Computed values

At the TASK level, an Ag-on-Pd substitution (site 1 of 2) in Sr8Pd5Au (I-4) (x_Ag = 20%) shows a near-Fermi-level density of states (DOS, window half-width ≈ 0.4 eV) of 0.462 states/eV per atom.

According to DFT (r2SCAN), YWO4 (C2/c) has a near-Fermi-level density of states (DOS, window half-width ≈ 0.4 eV) of 0.439 states/eV per atom.

At the v2-sregTM level, a neutral C vacancy (next to 3 Mo and 3 Zr) in Ti2ZrMoC4 (R3m) (32-atom cell) (remark: doubtful: the average over energy may be far from the value at the Fermi level itself, and can even change the other way) shows a near-Fermi-level density of states (DOS, window half-width ≈ 0.4 eV) of 0.283 states/eV per atom.

At the WC level, Sc3CuCd3Si2 (P-62m) shows a near-Fermi-level density of states (DOS, window half-width ≈ 0.4 eV) of 0.411 states/eV per atom.

At the DFT (LDA) level, Y2Ir3Rh (R-3m) shows a near-Fermi-level density of states (DOS, window half-width ≈ 0.4 eV) of 0.752 states/eV per atom.

According to optB88-vdW, SnGeTe2 (Cmcm) has a near-Fermi-level density of states (DOS, window half-width ≈ 0.4 eV) of 0.266 states/eV per atom.

At the DFT (LDA) level, an Au-on-Ni substitution (12-fold site) in LaNi6Cu6 (C2/m) (1 out of 12) shows a near-Fermi-level density of states (DOS, window half-width ≈ 0.4 eV) of 0.768 states/eV per atom.

According to hybrid DFT (HSE06), Rh2NiPtGe2 (P-4m2) has a near-Fermi-level density of states (DOS, window half-width ≈ 0.4 eV) of 0.334 states/eV per atom and a mixing enthalpy with respect to F-43m RhPtGe and F-43m RhNiGe of 12.78 meV per atom.